{"formula": "quartz (silica)", "sg": "#154", "case": "complex formed by Ge at the Si position and Al at the Si position, total magnetic moment 1 μB for q = 0 and 0 μB for q = -1", "xc": "HISS", "remark": "the carrier changes its orbital on the way; such barriers missed their lab check, and real ones can be far lower", "Marcus barrier for valence-band hole capture by the -1 charge state [eV]": 0.04}
{"formula": "m-hafnia", "case": "complex formed by an O-site vacancy and W at the Hf position, O site with 3 Hf at avg. 2.08 Å, spin moment 2 μB for charge +2 and 1 μB for charge +1, metastable state at charges +2 and +1", "xc": "HISS", "remark": "such barriers missed their lab check, and real ones can be far lower", "activation barrier for capture of an electron at charge +2, Marcus model [eV]": 0.51}
{"formula": "diamond cubic silicon", "sg": "#227", "case": "complex formed by a substitutional C atom and a substitutional Bi atom, total magnetic moment 0 μB for q = +1 and 1 μB for q = 0", "xc": "DD-r2SCAN", "remark": "such barriers missed their lab check, and real ones can be far lower", "activation barrier for capture of an electron at charge +1, Marcus model [eV]": 0.04, "Marcus barrier for valence-band hole capture by the 0 charge state [eV]": 0.16}
{"formula": "4H-SiC", "sg": "P63mc", "case": "C on Si's site next to a vacancy of Si, on the hexagonal site of Si and the quasi-cubic site of Si, net spin 0 μB at charge 0 and 1 μB at charge -1, in a metastable form at charge -1", "xc": "DD-r2SCAN", "remark": "the spin is unsure; may be a broken-symmetry spin state; such barriers missed their lab check, and real ones can be far lower", "Marcus barrier for valence-band hole capture by the -1 charge state [eV]": 1.45}